{"formula": "ZrTa4C5", "sg": "I4/m", "xc": "DFT (PBE)", "formation energy per atom [eV per atom]": -0.66}
{"formula": "BOF", "sg": "P21", "xc": "r2SCAN+D4", "formation energy per atom [eV per atom]": -2.74, "experimental value": "B3O3F3 (phase not stated): formation enthalpy = -2454 kJ/mol, or -2.826 eV/atom (298.15 K, solution calorimetry)"}